Relaxed structures from a DFT study of the reaction Ru(dmpd)* → Ru* + dmpd* on Ru(10-15) precovered with 13.3 O per nm²

They can include metastable forms and reference structures, such as a clean host or a free molecule. Learned potentials proposed many of the starting structures, and made any amorphous part.

A slab (O18Ru80), relaxed in rev-vdW-DF2 with the first 40 atoms held:
98
Lattice="12.5651 0 0 -1.1695 10.7792 0 0 0 27.5" pbc="T T F"
Ru 6.883 0.747 6
Ru 6.591 3.442 6
Ru 6.299 6.136 6
Ru 6.006 8.831 6
Ru 0.308 0.034 6.134
Ru 0.016 2.728 6.134
Ru -0.276 5.423 6.134
Ru -0.569 8.118 6.134
Ru 4.544 1.856 6.803
Ru 4.252 4.551 6.803
Ru 3.96 7.246 6.803
Ru 3.667 9.941 6.803
Ru 10.535 1.143 6.937
Ru 10.242 3.838 6.937
Ru 9.95 6.533 6.937
Ru 9.657 9.227 6.937
Ru 2.498 0.271 7.607
Ru 2.205 2.966 7.607
Ru 1.913 5.661 7.607
Ru 1.621 8.355 7.607
Ru 8.196 2.252 7.741
Ru 7.903 4.947 7.741
Ru 7.611 7.642 7.741
Ru 7.318 10.337 7.741
Ru 0.159 1.381 8.41
Ru -0.134 4.075 8.41
Ru -0.426 6.77 8.41
Ru -0.718 9.465 8.41
Ru 6.149 0.667 8.544
Ru 5.857 3.362 8.544
Ru 5.564 6.057 8.544
Ru 5.272 8.752 8.544
Ru 10.385 2.49 9.214
Ru 10.092 5.185 9.214
Ru 9.8 7.88 9.214
Ru 9.508 10.574 9.214
Ru 3.81 1.777 9.348
Ru 3.518 4.471 9.348
Ru 3.225 7.166 9.348
Ru 2.933 9.861 9.348
Ru 8.347 0.903 9.996
Ru 8.057 3.604 10.029
Ru 7.758 6.29 9.982
Ru 7.472 9 10.008
Ru 1.755 0.202 10.104
Ru 1.458 2.881 10.115
Ru 1.18 5.568 10.101
Ru 0.908 8.275 10.138
Ru 5.967 2.03 10.825
Ru 5.679 4.686 10.824
Ru 5.375 7.393 10.824
Ru 5.081 10.1 10.829
Ru 11.994 1.292 10.924
Ru 11.664 4.002 10.932
Ru 11.394 6.701 10.921
Ru 11.109 9.374 10.931
Ru 3.121 8.517 11.588
Ru 3.99 0.408 11.654
Ru 9.678 2.452 11.741
Ru 3.701 3.131 11.664
Ru 9.406 5.073 11.746
Ru 3.394 5.843 11.655
Ru 9.097 7.819 11.802
Ru 8.842 10.488 11.827
Ru 1.542 1.546 12.382
Ru 1.234 4.191 12.378
Ru 0.954 6.994 12.389
Ru 0.697 9.531 12.399
Ru 7.545 0.854 12.531
Ru 6.959 6.181 12.518
Ru 6.713 8.91 12.6
Ru 7.354 3.527 12.677
O 8.815 6.333 13.147
O 9.389 1.114 13.169
O 8.573 9.101 13.238
O 2.794 0.257 13.275
Ru 11.878 2.677 13.275
O 2.517 2.995 13.334
Ru 11.572 5.278 13.271
O 2.174 5.716 13.266
Ru 11.406 8.053 13.273
Ru 11.049 10.776 13.281
Ru 5.353 1.942 13.393
Ru 5.055 4.644 13.393
Ru 4.637 7.315 13.472
Ru 4.351 10.02 13.476
O 6.506 7.466 13.992
O 0.738 8.246 13.969
O 6.208 10.276 13.995
O 8.046 3.616 14.245
O 11.018 6.611 14.505
O 10.804 9.395 14.547
O 11.789 1.293 14.602
O 11.318 3.938 14.598
O 3.795 8.593 14.608
O 5.002 0.636 14.706
O 5.002 3.271 14.711
O 4.42 5.845 14.701
